With PBEsol ΔSCF on r²SCAN+rVV10 geometries, we obtain for an Al atom (bonded to 3 Cl, and to O of the surface) of intact adsorbed AlCl3 on OH/H-terminated AlN(10-10) (one OH on each top-layer Al, one H on each top-layer N) (coverage 1.08 per nm²) (remark: its lab check passed, but had no case like this; the surface is metastable, as it has a lower form; a bond of the surface opens) a ΔEB(Al 2p3/2) relative to the substrate line of 0.63 eV.
Calculations on an oxygen vacancy close to the interface between nitrided SiO₂ and Si(110) (0.6 Å into the amorphous SiO2 from interface 1, at a site bonded to 2 Si) with r2SCAN (remark: one site in one model; shallow levels aren't counted) yield a stable defect charge state q from VBM to CBM of Si of 0.00 e.
Calculations on the reaction CH2CO* → CH2* + CO* on Si-terminated MnP-type RhSi(011) (axes b < a < c) precovered with 15.2 Si per nm² (1.58 nm² cell) with harmonic transition-state theory on rev-vdW-DF2 (remark: this method missed its lab check on clean surfaces' barriers; an adsorbed state may be short-lived; the surface itself rearranges) yield a log₁₀(k_−1/s⁻¹), reverse step, per site with θ = 1 for each reacting adsorbate, T = 300 °C of -0.2.
Calculations on an O atom (bonded to 3 In and 1 Zn; 2.82 Å from the defect) at an O vacancy holding one H (charge -1; as H on metal; the missing O was bonded to 3 In; nearest metals In at 1.9 Å, In at 2.0 Å, In at 2.7 Å, Zn at 3.0 Å and Zn at 3.1 Å) in amorphous In-Zn-O with In:Zn = 2:1 with HSE06 on r²SCAN geometries (remark: such values missed their lab check; a learned potential made the glass; it may ionize in a larger cell; metals trap two of the electrons, and in HSE06 such forms are almost never as stable as charge +1) yield a C_Q(¹⁷O) of 2.31 MHz.